Q: What does r2SCAN give for a Ga atom (bonded to 5 O; to 4 O without the defect; 3.53 Å from the defect) at an O vacancy (charge +2; the missing O was bonded to 1 In and 2 Ga; nearest metals In at 2.4 Å, Ga at 2.9 Å, In at 3.3 Å, Ga at 3.4 Å and Ga at 3.5 Å) in non-crystalline In-Ga oxide of metal composition In:Ga = 1:1 (remark: not checked against measurements; a learned potential made the glass; includes a lasting rearrangement of the glass; without the cell's charged background, about 0.2 eV higher per unit of positive charge; with the core hole its sign may differ)?
A: The Ga 1s BE shift (initial state only) vs. mean Ga BE of the defect-free film is 0.37 eV and the initial-state gallium 1s core-electron binding energy minus that of the same atom without the defect is -0.05 eV.

Q: What does r2SCAN give for a Ga atom (bonded to 4 O; 2.75 Å from the defect) at interstitial H (charge -1; as H on metal; nearest metals In at 1.8 Å, In at 2.3 Å, Ga at 2.4 Å, Ga at 2.7 Å and Ga at 3.1 Å) in amorphous In-Ga-Zn oxide (In:Ga:Zn = 1:3:2) (remark: not checked against measurements; a learned potential made the glass; usually not the lowest form at this charge; includes a lasting rearrangement of the glass; without the cell's charged background, about 0.2 eV higher per unit of positive charge; with the core hole its sign may differ)?
A: The Ga 1s BE shift (initial state only) vs. mean Ga BE of the defect-free film is 0.15 eV and the initial-state gallium 1s core-electron binding energy minus that of the same atom without the defect is 0.02 eV.

Q: What does r2SCAN give for a Ga atom (bonded to 4 O; 3.86 Å from the defect) at an O vacancy with one H 2.1 Å away (charge -1; as H on metal; the missing O was bonded to 1 Ga and 2 Zn; the metals nearest to the vacant site are Zn at 1.4 Å, Ga at 1.6 Å, Zn at 2.8 Å, Zn at 3.4 Å and Zn at 3.6 Å) in amorphous InGaZnO4 (remark: not checked against measurements; a learned potential made the glass; metals trap two of the electrons, and in HSE06 such forms are almost never as stable as charge +1; without the cell's charged background, about 0.2 eV higher per unit of positive charge; with the core hole its sign may differ)?
A: The Ga 1s BE shift (initial state only) vs. mean Ga BE of the defect-free film is -0.21 eV and the initial-state gallium 1s core-electron binding energy minus that of the same atom without the defect is -0.18 eV.

Task: estimate the r2SCAN result for a Ga atom (bonded to 4 O; 3.75 Å from the defect) at interstitial H (charge -1; as H on metal; nearest metals In at 1.7 Å, In at 3.0 Å, Ga at 3.1 Å, Ga at 3.3 Å and Ga at 3.6 Å) in amorphous indium gallium zinc oxide with an atomic ratio of In:Ga:Zn = 2:3:1 (remark: not checked against measurements; a learned potential made the glass; usually not the lowest form at this charge; without the cell's charged background, about 0.2 eV higher per unit of positive charge; with the core hole its sign may differ).
Answer: Ga 1s BE shift (initial state only) vs. mean Ga BE of the defect-free film 0.47 eV and initial-state gallium 1s core-electron binding energy minus that of the same atom without the defect 0.03 eV